Calculations on cubic SnO (tin(II) oxide) [#225] with PET-OMat-S (machine-learned potential) yield a Hill-averaged shear modulus GH of 32.71 GPa, a Hill-averaged Young's modulus of 88.42 GPa, a C11 of 141.8 GPa, a C12 of 76.50 GPa, a C13 of 80.70 GPa and a C33 of 135.6 GPa.